Calculations on an ordered alloy with Ta substituting for 1 of 8 Ti atoms in titanium nitride (TiN) in Fm3̄m (neutral Ti7TaN8 cell of symmetry Fm-3m) with RPBE yield a mean lattice constant a (of the host's cell) of 4.297 Å. With GGA-PBEsol, we obtain for an ordered alloy with Mo substituting for 1 of 16 Cu atoms in copper (Cu) in Fm3̄m (neutral Cu15Mo cell of symmetry Im-3m) a mean lattice constant a (of the host's cell) of 3.599 Å. With r²SCAN, we obtain for an ordered alloy with Be substituting for 1 of 8 Al atoms in aluminum nitride (AlN) in P6₃mc (wurtzite structure, neutral Al7BeN8 cell of symmetry P3m1) a mean lattice constant a (of the host's cell) of 3.089 Å, a mean lattice constant c (of the host's cell) of 4.970 Å and a magnetic moment of Be of 0.01 μB.